DFT results

Formula	Symmetry	Functional	Remark	Highest zone-center phonon [cm-1]
LaAgTe2	P21/c	r2SCAN+rVV10	without LO-TO splitting	148
Na2Cu2Si4O11·2H2O	P-1	r²SCAN	has imaginary modes; without LO-TO splitting	3817